Computed values

According to HSE06 + spin-orbit coupling, hole-type charge carriers in monoclinic Ge3Te2Se (space group C2/m) has a S (600 K, doping 1e+18 cm⁻³) of 318 μV K⁻¹, a S (600 K, doping 1e+19 cm⁻³) of 234 μV K⁻¹, a S (600 K, doping 1e+20 cm⁻³) of 158 μV K⁻¹ and a S (600 K, doping 1e+21 cm⁻³) of 65 μV K⁻¹.
According to r²SCAN + spin-orbit coupling, negative charge carriers (e⁻) in monoclinic Zr2TeS3 (space group C2/m) (remark: The undoped crystal's own electrons and holes change the coefficient by 10 μV/K or more up to 10¹⁹ per cm³ at 300 K, up to 10²⁰ at 600 K and up to 10²¹ at 900 K, and the second set's often at heavier doping and lower temperature too. Those values, of which some even have their sign reversed, hang on the gap, and on giving electrons and holes the same relaxation time. r2SCAN usually makes a gap too narrow. HSE06 gives these bands a gap of 0.39 eV) has a S (600 K, doping 1e+18 cm⁻³) of 82 μV K⁻¹, a S (600 K, doping 1e+19 cm⁻³) of 61 μV K⁻¹, a S (600 K, doping 1e+20 cm⁻³) of -138 μV K⁻¹ and a S (600 K, doping 1e+21 cm⁻³) of -127 μV K⁻¹.